DFT results

Compound & Symmetry & Case & Functional & Remark & Result & measured \\
\hline
RbHg$_2$InTe$_4$(010) slab & No. 23 & thickness t = 13.2 Å & HSE & - & surface energy 0.07 J m-2 & - \\
AuIn2SnBi & P3m1 & - & SevenNet-l3i5 (machine-learned potential) & without LO-TO splitting & highest-frequency Γ mode without LO–TO splitting 113 cm-1 & - \\
ScNi2Zn & P4/mmm & neutral Zn-on-Ni antisite, 32-atom cell, from the pure elements & r²SCAN & - & energy of formation 0.55 eV & - \\
PtAuGa2 & Pmc21 & (010) surface, 12.7 Å film & SevenNet-0 (machine-learned potential) & - & surface energy 0.96 J m-2 & - \\
rutile (TiO$_2$) & - & (001) slab, thickness t = 4.4 Å & r²SCAN & - & CBM depth below vacuum 3.90 eV & TiO2 (rutile, P42/mnm): electron affinity 3.9 eV (approximate) \\
BaIr$_4$Si$_4$(001) slab & No. 87 & thickness t = 4.1 Å & HSE & - & theoretical band gap 0.00 eV & - \\
ZrTiGe & Ima2 & - & rMS-RPBEl & - & density of electronic states g(E) within roughly 0.4 eV on either side of the Fermi level 0.650 states/eV per atom & - \\
HfCoSi(010) slab & No. 62 & thickness t = 7.6 Å & GGA-PBEsol & - & density of electronic states g(E) within roughly 0.2 eV on either side of the Fermi level 0.761 states/eV per atom & - \\
PdIn$_2$ & No. 140 & - & r2SCAN+D3(BJ) & doubtful & density of electronic states g(E) within roughly 0.2 eV on either side of the Fermi level 0.349 states/eV per atom & - \\
TiNb2As & I-4 & (110) surface, 14.4 Å film & optPBE-vdW & - & density of electronic states g(E) within roughly 0.2 eV on either side of the Fermi level 0.922 states/eV per atom & - \\
IrCo2 & C2/m & (001) surface, 5.8 Å film & r²SCAN & - & density of electronic states g(E) within roughly 0.2 eV on either side of the Fermi level 0.961 states/eV per atom; electron spin polarization in an energy window around E$_F$ -48.12 %; max. atomic spin moment m$_s$ 2.005 μB & - \\
Au12CuIn3 & P4/mmm & - & r²SCAN & - & density of electronic states g(E) within roughly 0.4 eV on either side of the Fermi level 0.310 states/eV per atom & - \\